We ran r2SCAN+rVV10 on the reaction PH3(g) → PH2* + H* (dissociative adsorption; PH2 goes to the Ga atom and H to the As atom) at two bonded surface atoms (bare Ga and bare As) on clean Al₀.₅Ga₀.₅As(110) surface (1.36 nm² surface cell) (remark: one random arrangement of the alloy) and found that its QTAIM (Bader) charge of the reacting As atom at the transition state is -0.61 e, its QTAIM (Bader) charge of the reacting Ga atom at the transition state is 0.76 e, its QTAIM (Bader) charge of the reacting P atom at the transition state is 0.81 e and its QTAIM (Bader) charge of the reacting H atom at the transition state is 0.02 e.

We ran HSE06-D3//r2SCAN+rVV10 on HF adsorbed on GaAs(100)-(2×2), ending in As-S pairs (coverage 0.78 per nm², intact) (remark: not checked against measurements) and found that its adsorption energy E_ads (negative = exothermic) is -0.34 eV.

When the gas-phase oxidative addition Rh(EtCp)(CO) + SiH4 → RhH(EtCp)(SiH3)(CO) is calculated with ωB97X-D3(BJ), the Hirshfeld charge on Rh in the product is 0.24 e.

When the reaction Ru(EtCp)2 → C14H17Ru* + H* (by C-H scission, on the surface's metal atoms; Ru(EtCp)2 = bis(ethylcyclopentadienyl)ruthenium) at a full inhibitor layer of butanal (bound by butanal → C4H7O* + ½ H2; 5.6 per nm²), less one molecule per cell, on bare TiN(100) surface (1.78 nm² supercell) is calculated with rev-vdW-DF2//r2SCAN+rVV10 (remark: not checked against measurements; a higher saddle may lie on the way; an unconfirmed saddle), the ΔE‡ relative to the separated reactants is 1.91 eV, the Ea from the adsorbed state is 2.43 eV and the transition-state energy difference between the inhibited and uninhibited surfaces (inhibited − uninhibited, each at its best site) is 1.43 eV.

When a free-standing (111) nanofilm (thickness 1.13 nm) of Pt [Fm3̄m] (number of atomic layers N = 5) is calculated with DFT (PBEsol) (remark: this method missed its lab check on elements' work functions), the workfunction ϕ is 5.81 eV.

We ran binary-encounter-Bethe (BEB) theory on Hartree-Fock orbitals with an ωB97M-V threshold on gaseous YH(OMe)2 (name: hydridodimethoxoyttrium) (remark: not checked against measurements; Hartree-Fock's electronic state may differ from DFT's) and found that its σ_ion (total, electron impact, 10 eV) is 0.241 Å², its σ_ion (total, electron impact, 12 eV) is 0.859 Å², its σ_ion (total, electron impact, 15 eV) is 2.34 Å², its σ_ion (total, electron impact, 20 eV) is 5.07 Å², its σ_ion (total, electron impact, 30 eV) is 9.03 Å² and its σ_ion (total, electron impact, 50 eV) is 12.4 Å².

We ran r2SCAN + T-matrix and Boltzmann transport on an interstitial nickel atom (Niᵢ) in cubic AsB [F4̄3m] (zero net charge) (remark: this method missed its lab check; rough, as an atom is too loosely held to be harmonic) and found that its n_defect for a 10% reduction in κL at 300 K is 1.3e+18 cm⁻³ and its n_defect for a 50% reduction in κL at 300 K is 1.4e+19 cm⁻³.

We ran hybrid DFT (HSE06) on near-interfacial H_i defect in an a-Al₂O₃/a-InGaZnO₄ stack (d = 2.1 Å from interface 1 into a-InGaZnO₄, bonding: 1 O (q = +1), 1 Zn (q = -1)) (remark: one site in one model; a metastable level; this method missed its lab check; includes rebonding) and found that its vertical trap level ET − EV(a-InGaZnO₄) for charge -1 → 0 is 0.27 eV, its lattice relaxation energy following the vertical -1 → 0 transition is 1.46 eV and its mass-weighted atomic displacement on charge capture or emission, ΔQ (0/-1) is 17.7 amu^½ Å.